Computed values

| formula | method | remark | phonon-limited resistivity at 295 K (along a) [μΩ cm] | phonon-limited resistivity at 295 K (along c) [μΩ cm] | phonon-limited resistivity at 295 K (averaged over directions) [μΩ cm] |
|---|---|---|---|---|---|
| α-WB | r2SCAN+SOC + Boltzmann transport | the same calculation in r2SCAN missed its lab check | 14.5 | 20.5 | 16.0 |